Calculated properties

## Ba1 Ga2 O4 (space group P6<sub>3</sub>22)
HSE06 results
calculated electronic band gap: 4.82 eV

## Zn2Ga2O5 (space group R3m)
HSE06 results
calculated electronic band gap: 3.00 eV

## Ga1 Lu2 Ni2 (space group Immm)
PBEsol results
calculated electronic band gap: 0.00 eV

## Cu2SnSe2S (space group Cmc21)
HSE06 results
calculated electronic band gap: 0.43 eV

## ZnScGaO4 (space group R3m)
HSE06 results
calculated electronic band gap: 4.25 eV

## Pd2Se3 (space group Cmcm)
r²SCAN+rVV10 results
calculated electronic band gap: 0.31 eV

## Pt1 S2 (space group R-3m)
HSE06 results
calculated electronic band gap: 1.80 eV
experiment: Pt1 S2 (P-3m1): band gap = 0.95 eV (layer-type structure)

## In1 Se3 Y1 (space group R3m)
G0W0 with spin-orbit coupling results
calculated electronic band gap: 1.72 eV

## AgZn2InS4 (space group I-42m)
HSE06 results
calculated electronic band gap: 2.21 eV
experiment: Ag0.5In0.5ZnS2 (alloy): optical gap = 1.95 eV (solid solution of ZnS and AgInS2)

## Bi1 La3 O6 (space group Cmcm)
an optimally tuned hybrid with spin-orbit coupling results
calculated electronic band gap: 4.84 eV

## Cu1 Pr1 S2 (space group P2<sub>1</sub>/c)
DD-r²SCANH results
remark: 4f levels left out
calculated electronic band gap: 2.10 eV

## PbCl2-type BaBrCl
G0W0 with spin-orbit coupling results
calculated electronic band gap: 7.43 eV